Calculated properties

When (111) cleavage through a layer of substitutional Al on Cu sites in copper (Cu) [Fm3̄m] (Al areal density 18.09 nm⁻², i.e. 1 per 2D primitive cell, uncharged cell, interlayer spacing 2.06 Å at the cut) is calculated with PBEsol on rescaled r²SCAN geometries (remark: not checked against measurements), the change in unrelaxed cleavage energy per Al atom with respect to the pristine crystal is -0.21 eV, the rigid-block cohesive strength estimated at the separation of maximum traction in r2SCAN is 20.5 GPa and the peak traction change Δσ_max/σ_max,0 relative to the pure crystal (estimated at the r²SCAN peak opening) is -13.6 %.